DFT results

a-SiO₂ with 4.1 OH/nm², etch step (*O)2SiF2 + HCl(g) → (*O)SiClF2 + *OH (HCl breaking the Si-O back bond; once the site has reacted with 1 HF), initial Si site coordination: 2 F at 1.57/1.57 Å + 2 O at 1.61/1.61 Å, A_cell = 1.45 nm²; HSE06-D3(BJ)//r2SCAN+rVV10 (remark: not checked against measurements; one patch of a glass that a learned potential made; one site of one small amorphous model; the surface is metastable, as it has a lower form); E_ads of the reactant prior to reaction (more negative = stronger binding) -0.50 eV; energy of reaction, separated reactants to product -0.06 eV; reaction energy ΔE = E(product) − E(separated reactants), most favorable site found -0.15 eV
Si(100)-(2×1):F with one F on each dimer atom, etch step F2(g) → F (on a further Si) + F (on a further Si and a further Si), with the surface's Si-Si parted (the first reaction of F2 near the Si-Si back bond of (*Si)SiF3; once the site has reacted with 2 F2), 1.18 nm² slab cell; HSE06-D3(BJ)//r2SCAN+rVV10 (remark: not checked against measurements); E_ads of the reactant prior to reaction (more negative = stronger binding) -0.05 eV; energy of reaction, separated reactants to product -5.53 eV